Simulation summary

- Al3 Cd2 Ga1 Te8 (C2): GGA-PBEsol orientationally averaged effective hole mass (harmonic average) 0.268 m0
- Mo3 Ru2 (R-3m): RPA@r²SCAN formation energy per atom 0.25 eV/atom